Calculated properties

When the band of the antisymmetric C-H stretch of CH3 bonded to Si (6 modes per cell) at the reacting site after the step O-H* + SiMe3(NMe2) → O-SiMe3* + HNMe2 on hydroxylated cubic bixbyite Y<sub>2</sub>O<sub>3</sub>(111) at a bridging OH coverage of 3.1 per nm² (slab model with a cell area of 1.9 nm²) is calculated with DFT-PBEsol (remark: not checked against measurements; the product may have lower forms; rough, from few k-points), the IR intensity per cell summed over both in-plane directions is 48 km/mol.

When C on Si's site next to Ti on Si's site in beta-Si3N4 in P63/m (charge -1, spin 1/2, about Cs symmetry, nucleus: Ti with 5 N at 1.93 to 2.42 Å, part of the defect and with the most spin) is calculated with DFT-HSE06 (remark: transition-metal guests' couplings missed their lab check; much of the isotropic part may be the PAW potential's error; the orbital term is left out, and may be large), the ⁴⁷Ti hyperfine matrix eigenvalue with the smallest absolute value is 9.49 MHz, the principal value of A(⁴⁷Ti) with the second-largest magnitude is 43.1 MHz, the ⁴⁷Ti principal hyperfine coupling constant (largest in magnitude) is 62.2 MHz and the core-polarization contribution to the ⁴⁷Ti isotropic hyperfine coupling is 54.9 MHz.

We ran r²SCAN+rVV10 on one Zr atom on free-standing monolayer GaSe with one Se vacancy in the upper face (where it lands from below) and found that its q<sub>Bader</sub>(Zr) is 1.21 e, its Hirshfeld spin moment of Zr is 1.74 μ_B, its net magnetic moment (spin) is 2 μ_B and its minimum Zr–Se separation is 2.63 Å.

When a Xe atom (bonded to La of the surface) of reacted XeF2 (split into Xe (on La) and 2 × F (on La)) on clean hexagonal La<sub>2</sub>O<sub>3</sub>(0001) (0.83 nm⁻² coverage) is calculated with PBEsol ΔSCF on r²SCAN+rVV10 geometries (remark: not checked against measurements; other products may be lower; a little less sure, as it converged slowly), the ΔE<sub>B</sub>(Xe 3d5/2) relative to Xe bound to 2 F in XeF<sub>2</sub>(g) is -3.53 eV.

When a surface W atom (bonded to 10 W, and to Ti of the adsorbate; level with the adsorbate-free surface's top heavy atom; one of 2 alike) beside the adsorbed product of the step TiCl3* → TiCl2* + Cl* (earlier: TiCl4 dissociates at its bond to Cl) on clean W(110) (0.88 nm⁻² coverage) is calculated with RPBE ΔSCF on r²SCAN+rVV10 geometries (remark: its lab check passed, but had no case like this; the product may have lower forms), the binding energy of the W 4f7/2 photoemission line (zero at the Fermi level, calibrated using one measured line) is 30.88 eV and the tungsten 4f7/2 core-electron binding energy shift (ΔCEBE) from the same level in the substrate is -0.51 eV.

When P<sub>Ga</sub> in GaP (gallium phosphide) (charge -1, spin 1/2, about C3v symmetry, nucleus: Ga with 4 P at 2.35 to 2.37 Å, 3.99 Å from the atom with the most spin, mean of 6 alike) is calculated with DFT-HSE06, the integrated spin magnetization in the atom's Voronoi volume is 0.008 electrons, the s-projected spin magnetization within the atom's PAW sphere is -0.001 electrons, the local p-channel spin population (PAW-sphere projection) is -0.002 electrons and the d-orbital spin population in the atom's PAW sphere is 0.005 electrons.

We ran DFT-HSE06 on a Sn<sub>In</sub>-V<sub>O</sub> pair in cubic indium oxide (In site with 6 O ligands, mean bond length 2.19 Å, net spin moment 1 μB when the charge is +2 and 0 μB when it is +1) (remark: one charge is never the lowest (negative U); the pair isn't bound at some charges; the host also self-traps holes; such values missed their lab check) and found that its photoluminescence linewidth at 0 K for recombination of a valence-band hole with the defect in charge state +1 is 0.42 eV.

When the etch step (*Si)3Si(OH) + H2O(g) + H2O(g) → (*Si)2Si(OH)2 + *SiH + H2O(g) (H2O breaking the Si-Si back bond, with a second H2O as the proton's relay) on OH-Si(111) (every atop Si site bearing one OH) (lateral cell size: 1.15 nm²) is calculated with r²SCAN+rVV10 (remark: its k-points omit Γ, so the gap may be too wide), the calculated E<sub>gap</sub> (thin slab, incl. surface states, before reaction) is 1.30 eV and the calculated thin-slab band gap including surface states after the reaction step and removal of any gaseous product is 1.29 eV.